Computed values

Within rev-vdW-DF2, the band of the Si-O stretch of OH bonded to Si (mixed with the bend of OH bonded to Si; motion of the slab's own bonds; 5 modes per cell) at the reacting site before the step O-SiMe3* + SiCl4 → O-SiCl3* + SiMe3Cl (earlier: SiMe3(NMe2) binds at O-H and loses NMe2 as HNMe2) on α-cristobalite SiO2(101) with a single-silanol density of 4.9 nm⁻² (supercell cross-section 1.6 nm²) (remark: such values missed their lab check in r2SCAN+rVV10) is found to have a harmonic wavenumber (intensity-weighted mean) of 895 cm-1.
Within PBEsol at r²SCAN's lattice, the Si_Hf–Cu_i center in monoclinic hafnium oxide (space group P2_1/c) (charge +2, C1 symmetry, local vibrational mode: the only one, mainly a stretch of O-Si) (remark: its lab check passed, but had no case like this; may lie within the host's longitudinal optical band) is found to have a harmonic wavenumber of 827 cm-1.
The band of the rock of CH3 bonded to C (mixed with the C-C stretch of CH3 bonded to C; rock of CH3 bonded to N; the lower in wavenumber of 2 such; 3 modes per cell) at the reacting site after the step Hf(NEtMe)4 → Hf(NEtMe)3* + NEtMe* on pristine Si(100) in the p(2×2) asymmetric-dimer structure (supercell cross-section 1.2 nm²) was studied in r²SCAN+rVV10 (remark: the product may have lower forms), where its harmonic wavenumber (intensity-weighted mean) equals 1095 cm-1.
The band of the wag of NH2 bonded to Hf and Si (mixed with the Si-N stretch of NH2 bonded to Hf and Si; the 2nd highest in wavenumber of 3 such; one mode per cell) at the reacting site after the step N-HfCl3* + N2H4 → N-HfCl2(NHNH2)* + HCl (earlier: HfCl4 binds at N-H and loses Cl as HCl) on β-Si3N4(0001) with NH2 and NH coverages of 6.0 and 6.0 nm⁻² (supercell cross-section 1.5 nm²) was studied in GGA-PBEsol (remark: such values missed their lab check in r2SCAN+rVV10; the product may have lower forms), where its harmonic wavenumber equals 805 cm-1.